DFT results

Calculations on a surface Hf atom (bonded to 6 O, and to O of the adsorbate; 1.5 Å below the adsorbate-free surface's top heavy atom) beside the adsorbed product of the step O-ZnEt* + H2O → O-Zn(OH)* + C2H6 (earlier: ZnEt2 binds at O-H and loses Et as C2H6) on hydroxylated monoclinic HfO2 (-111) facet with 2.3 terminal OH and 2.3 μ-OH groups per nm² (coverage = 0.76/nm2) with PBEsol ΔSCF on r²SCAN+rVV10 geometries (remark: its lab check passed, but had no case like this; the product may have lower forms; less sure for a transition metal in a compound) yield a Hf 4f7/2 binding energy shift relative to the substrate peak of 0.13 eV.